Simulation summary

Calculations on Sb2S3 (P2_1/c) (+1.6% biaxial strain in the (010) plane) with r²SCAN+D3(BJ) yield a maximum distance from Sb to its first-shell neighbors of 2.524 Å and a strain component in the direction normal to (010) of -0.841 %.

With DFT-r2SCAN, we obtain for ordered In0.75Al0.25As0.5Sb0.5 (Pmm2) (+3% uniaxial strain along [010]) a maximum distance from Sb to its first-shell neighbors of 2.811 Å and an average transverse strain of -0.829 %.